DFT results

gold (Au) in Fm3̄m, #225, vanadium at a substitutional site by DFT-PBEsol -> local magnetic moment of the V defect atom along the cell's 2.21 μB
elemental tantalum (Ta) in Im3̄m, #229, vanadium at a substitutional site by RPBE (remark: it's magnetic in only some functionals) -> local magnetic moment of the V defect atom along the cell's 0.00 μB